First-principles data

Within LDA, lutetium monosilicide (space group Cmcm) is found to have an electronic DOS in a window of about ±0.2 eV centered on the Fermi energy of 0.453 states/eV per atom and a mean Fermi speed of 4.988 10⁵ m/s.
Within SCAN, L12 Pt3Ga is found to have a calculated bandgap of 0.00 eV.
Cs2TaOF5 (space group I4mm) was studied in MACE-MPA-0 (machine-learned potential), where its lowest optical phonon frequency at Γ (imaginary shown as negative) equals 22.25 cm-1.
Mo3 W1 (space group Fm-3m) was studied in HSE06, where its lowest optical phonon frequency at Γ (imaginary shown as negative) equals 172.5 cm-1.
Cl6 Li1 Rb1 Sn1 (space group P312) was studied in PET-OMat-S (machine-learned potential), where its single-crystal elastic constant C44 equals 5.99 GPa, its Voigt-Reuss-Hill Poisson ratio ν_VRH equals 0.297, its longitudinal sound speed in the polycrystalline material equals 2.919 km s⁻¹, its shear sound speed (polycrystalline) equals 1.569 km s⁻¹ and its Debye temperature from elastic constants equals 165.6 K.
Within PBEsol, Zr3Ti3MnCo2Pd3 (space group Cmm2) (remark: doubtful: it relaxed to a cell whose proportions differ from the given one's by over 8%) is found to have an electronic DOS in a window of about ±0.4 eV centered on the Fermi energy of 0.892 states/eV per atom, a modulus of rigidity (Hill average) of 46.08 GPa, a Young's modulus E in the Hill approximation of 126.7 GPa, a highest phonon frequency at q = 0 for the cell used in the calculation of 288.5 cm-1, an E_mix (ref. ZrTiCoPd and ZrTiMnPd, both P4mm) of 5.191 meV/atom and a Voigt-Reuss-Hill Poisson ratio ν_VRH of 0.374.
I3 K1 V1 (space group P63/mmc) was studied in B3LYP (remark: not the ground state; without LO-TO splitting), where its maximum zone-center phonon frequency (no LO-TO splitting) equals 212 cm-1.
Within vdW-DF-cx, Ba2CoGa (space group R3m) is found to have a heat of formation of -0.07 eV per atom.